crystal	symmetry	system	theory	result	observed
LiAlF$_{4}$	#30	-	DFT-r2SCAN	theoretical band gap 8.68 eV	-
Y$_{8}$P$_{3}$I$_{8}$	#10	-	r2SCAN+rVV10	volume 31.8 Å³ per atom	-
MgNi$_{2}$O$_{4}$	#74	-	r2SCAN+U	formation energy -1.60 eV per atom	-
YCuSe$_{2}$	#156	-	r2SCANh	theoretical band gap 2.00 eV	-
PbSnS$_{2}$	#11	-	DFT-HSE06	theoretical band gap 1.46 eV	PbSnS2 (Pnma): optical gap = 1.05 eV
Rb$_{2}$Cd$_{2}$O$_{3}$	#14	-	r2SCAN+rVV10	formation energy -1.30 eV per atom	-
SrMoO$_{3}$	#2	-	r2SCAN+U	largest atomic moment 1.03 μB; magnetisation 0.00 T; lead of parallel spins over the best other order -90 meV per magnetic atom	-
Sc2NiAs	P21/m	-	DFT-r2SCAN	theoretical band gap 0.00 eV	-
Ti$_{2}$Be$_{3}$Ga	#166	ISPIN = 1	DFT-r2SCAN	formation energy -0.30 eV per atom	-
CaIrO$_{4}$	#13	-	DFT-r2SCAN	largest atomic moment 0.86 μB; magnetisation 0.00 T; lead of parallel spins over the best other order -225 meV per magnetic atom	-
NaN$_{3}$	#58	-	DFT-HSE06	theoretical least direct gap 6.11 eV; density 1.87 g/cm³	NaN3 (F5_1, trigonal, R-3m): density = 1.846 g/cm³
α-Sr$_{2}$VO$_{4}$	#139	-	DFT-HSE06	largest atomic moment 0.76 μB; magnetisation 0.00 T	-